formula  symmetry  system  method  remark  lowest optical phonon at the zone centre (negative if imaginary) [cm⁻¹]
monoclinic BaSr₂MgTe₄  #10  -  MACE-MPA-0 (machine-learned potential)  -  34.54
monoclinic C₃H₆NSb  #15  under 1 GPa pressure  r2SCAN+D3(BJ)  -  35.02
NiPtAg12  P-1  -  PET-OMat-S (machine-learned potential)  -  50.90
tetragonal Na₂TlPSe₄  #121  -  SevenNet-l3i5 (machine-learned potential)  -  24.39
orthorhombic ordered In₀.₅Al₀.₅P₀.₅As₀.₅  #25  +1.5% uniaxial strain parallel to [001]  DFT (PBEsol)  -  76.55
monoclinic Co₄Ni₃Pd  #10  -  MACE-MPA-0 (machine-learned potential)  -  89.72
Co2Cu  P-3m1  -  DFT (PBEsol)  -  105.8
rhombohedral Y₃GaO₆  #146  -  CHGNet 0.3.0 (machine-learned potential)  -  121.1
triclinic C₁₆H₁₀O₄S₁₀  #2  under 2 GPa pressure  rVV10  doubtful: the cell isn't fully relaxed  35.92
orthorhombic Pt₃Fe₂Co  #25  -  PET-OMat-S (machine-learned potential)  -  51.12
hexagonal Hf₂AlO  #194  -  DFT (PBEsol)  -  60.59
monoclinic PbGe₂Cl₆  #12  -  SevenNet-l3i5 (machine-learned potential)  doubtful: it relaxed to a cell whose proportions differ from the given one's by over 8%  -39.07
tetragonal LaRuPb  #129  -  PET-MAD-S 1.6 (machine-learned potential)  -  54.98
tetragonal Nb₈Ru  #139  -  PET-MAD-S 1.6 (machine-learned potential)  -  105.9
YNb2Al4  I4/mmm  -  HSE06 hybrid DFT  -  134.6
monoclinic Ge₃STe₂  #8  -  DFT (PBEsol)  -  50.31